compound & symmetry & case & functional & result \\
\hline
La2GdAcO6 & Pm & U: 5, valence: 3 & r2SCAN+U, with Gd³⁺ and U = 5 eV & energy position of the topmost occupied 4f state from r²SCAN+U -5.0 eV; bottom of the unoccupied 4f states (r2SCAN+U) 6.8 eV \\
TmAgSe2 & P212121 & U: 5, valence: 3 & r2SCAN+U, with Tm³⁺ and U = 5 eV & energy position of the topmost occupied 4f state from r²SCAN+U -5.6 eV \\